DFT results

Compound, Symmetry, Case, Functional, Remark, Result
LaBiS, "P4/nmm, tetragonal", -, PBEsol + spin-orbit coupling, -, electrical resistivity along the a axis at 300 K 9.7 μΩ·cm; ρ (I ∥ c) at 300 K 99 μΩ·cm
SrPS₄, "P1̄, triclinic", holes, r²SCAN + spin-orbit coupling, -, Seebeck coefficient at 900 K and a carrier concentration of 1e+18 cm⁻³ 673 uV/K; Seebeck coefficient at 900 K and a carrier concentration of 1e+19 cm⁻³ 475 uV/K; Seebeck coefficient at 900 K and a carrier concentration of 1e+20 cm⁻³ 281 uV/K; Seebeck coefficient at 900 K and a carrier concentration of 1e+21 cm⁻³ 114 uV/K
RuNbO₄, "I4₁md, tetragonal", -, r2SCAN, -, average on-site force constant of Ru 452 N/m; average on-site force constant of Nb 343 N/m; average on-site force constant of O 227 N/m
CaP2N4, Cc, -, r2SCAN, -, electron–LO-phonon coupling constant αe 2.34; binding energy of the electron polaron 176 meV; e⁻ polaron eff. mass 1.7 m_e; dimensionless Fröhlich hole–phonon coupling constant 3.00; Eb (hole polaron) 225 meV; h⁺ polaron eff. mass 3.1 m_e
SrAu₂F₈, "I422, tetragonal", -, r2SCAN, -, phonon cutoff frequency 634 cm^-1; frequency of the highest longitudinal optical (LO) mode at the Γ point 633 cm^-1; ⟨ωph⟩ 261 cm^-1; Debye temperature ΘD based on the mean phonon frequency ⟨ω⟩ 501 K; width of the largest phonon bandgap 257 cm^-1; E_ZPE 48.6 meV/atom
CuAl₂O₄, "I4₁/amd, tetragonal", at T = 300 K, r2SCAN, -, cubic anharmonic force as a percentage of the harmonic force at classical thermal displacements 14; percentage contribution of four-phonon processes to the scattering of heat-carrying phonons 10; 100 × κC/(κP + κC) 12
Ba₂Zr₃S₈, "C2/m, monoclinic", -, r²SCAN+rVV10, -, root-mean-square displacement of Ba along one axis at 298 K 0.118 Å; root-mean-square displacement of Zr along one axis at 298 K 0.109 Å; root-mean-square displacement of S along one axis at 298 K 0.117 Å
GaAl₂Sb₃, "Cc, monoclinic", holes, r²SCAN + spin-orbit coupling, "The undoped crystal's own electrons and holes change the coefficient by 10 μV/K or more up to 10¹⁸ per cm³ at 900 K, and the second set's often at heavier doping and lower temperature too. Those values hang on the gap, and on giving electrons and holes the same relaxation time. r2SCAN usually makes a gap too narrow. HSE06 gives these bands a gap of 1.35 eV", Seebeck coefficient at 600 K and a carrier concentration of 1e+18 cm⁻³ 518 uV/K; Seebeck coefficient at 600 K and a carrier concentration of 1e+19 cm⁻³ 322 uV/K; Seebeck coefficient at 600 K and a carrier concentration of 1e+20 cm⁻³ 149 uV/K; Seebeck coefficient at 600 K and a carrier concentration of 1e+21 cm⁻³ 55 uV/K
AlTaO₄, "C2/m, monoclinic", -, r2SCAN, -, root-mean-square displacement of Al along one axis at 298 K 0.060 Å; root-mean-square displacement of Ta along one axis at 298 K 0.050 Å; root-mean-square displacement of O along one axis at 298 K 0.074 Å
Rb₂LiVO₄, "Cmc2₁, orthorhombic", -, r2SCAN, -, root-mean-square displacement of vanadium atoms along a at 298 K 0.102 Å; square root of the b-axis mean-square displacement of V at 298 K 0.121 Å; rms displacement of V along c at 298 K 0.110 Å; root-mean-square displacement of oxygen atoms along a at 298 K 0.143 Å; square root of the b-axis mean-square displacement of O at 298 K 0.160 Å; rms displacement of O along c at 298 K 0.140 Å
CaWF₅, "C2/c, monoclinic", -, r²SCAN+U and HSE06, -, static dielectric constant ε0 5.3
AuCr₂Se₄, "Fd3̄m, cubic", at T = 300 K, r2SCAN, "metallic, and in good metals electrons carry most of the heat; the lattice part leaves out scattering by electrons, so may be too high", κ_lat 3.5 W/(m·K); lattice contribution to thermal conductivity in the isotopically pure limit 3.5 W/(m·K); lattice contribution to the thermal conductivity with 100 nm grains 2.0 W/(m·K); lattice thermal diffusivity 1.9 mm²/s; constant-volume heat capacity 1.82 MJ/(m³ K); mode-heat-capacity-weighted average anharmonic linewidth as a percentage of frequency 1.7
L12-ordered CuAu₃, -, -, r2SCAN, -, scattering efficiency per unit path length and solid angle of the strongest Raman peak 0 ×10⁻⁹ per cm per sr; differential Raman cross section per unit volume summed over all lines 0 ×10⁻⁹ per cm per sr
La₃BiO₇, "Cmcm, orthorhombic", -, r2SCAN, -, electron–LO-phonon coupling constant αe 2.76; binding energy of the electron polaron 142 meV; e⁻ polaron eff. mass 1.3 m_e; dimensionless Fröhlich hole–phonon coupling constant 4.74; Eb (hole polaron) 257 meV; average energy of the polar longitudinal-optic modes 50 meV
Ga₂V₃O₈, "C2/c, monoclinic", -, r²SCAN+U and HSE06, -, static dielectric constant ε0 14.6
MoNi3, Pmmn, at 600 K, r2SCAN, "metallic, and in good metals electrons carry most of the heat; by r2SCAN, their part is 34 W/(m K) at 300 K; the lattice part leaves out scattering by electrons, so may be too high", lattice thermal conductivity along the a axis 9.0 W/(m·K); b-axis lattice thermal conductivity 9.5 W/(m·K); lattice part of the thermal conductivity along c 7.8 W/(m·K)
chalcopyrite NaPN2, I-42d, holes, HSE06 + spin-orbit coupling, -, Seebeck coefficient at 900 K and a carrier concentration of 1e+18 cm⁻³ 881 uV/K; Seebeck coefficient at 900 K and a carrier concentration of 1e+19 cm⁻³ 683 uV/K; Seebeck coefficient at 900 K and a carrier concentration of 1e+20 cm⁻³ 484 uV/K; Seebeck coefficient at 900 K and a carrier concentration of 1e+21 cm⁻³ 286 uV/K
Cu2CdGeS4, I-42m, holes, r²SCAN + spin-orbit coupling, "The undoped crystal's own electrons and holes change the coefficient by 10 μV/K or more up to 10¹⁹ per cm³ at 900 K, and the second set's often at heavier doping and lower temperature too. Those values hang on the gap, and on giving electrons and holes the same relaxation time. r2SCAN usually makes a gap too narrow. HSE06 gives these bands a gap of 1.60 eV", peak thermoelectric power factor per relaxation time at 300 K 18 ×10¹⁰ W/(m K² s); peak thermoelectric power factor per relaxation time at 600 K 49 ×10¹⁰ W/(m K² s); peak thermoelectric power factor per relaxation time at 900 K 76 ×10¹⁰ W/(m K² s)
SrPuO₄, "C2/m, monoclinic", -, r²SCAN and HSE06, -, ε_inf 6.05; ionic contribution to the dielectric constant 8.49; refractive index 2.46; birefringence δ 0.636; sub-gap reflectivity R 0.178; electronic polarisability 12.2 Å³ per formula unit
Pd₃P₂Se₆S₂, "P3̄m1, trigonal", -, r²SCAN+rVV10, -, vibrational contribution to the free energy at 50 K 36 meV/atom; vibrational contribution to the free energy at 100 K 32 meV/atom; vibrational contribution to the free energy at 200 K 12 meV/atom; vibrational contribution to the free energy at 298 K -18 meV/atom; vibrational contribution to the free energy at 600 K -152 meV/atom; vibrational contribution to the free energy at 1000 K -388 meV/atom
BiSb₃Te₆, "R3m, rhombohedral", -, r²SCAN and r²SCAN+rVV10, -, ε_inf 33.3; ionic contribution to the dielectric constant 97.5; refractive index 5.77; birefringence δ 1.425; sub-gap reflectivity R 0.496; electronic polarisability 73.0 Å³ per formula unit
ZnVSF₅, "P1̄, triclinic", -, r²SCAN+U and PBEsol+U, -, static dielectric constant ε0 6.3
BiMgO(PO₄), "P2₁/c, monoclinic", -, HSE06, -, ε_inf 3.38; refractive index 1.84; birefringence δ 0.098; sub-gap reflectivity R 0.087; electronic polarisability 10.7 Å³ per formula unit
Sn2O(C4O4)·H2O, C2/m, -, r²SCAN+rVV10, -, constant-volume specific heat capacity at 298 K 0.531 J g⁻¹ K⁻¹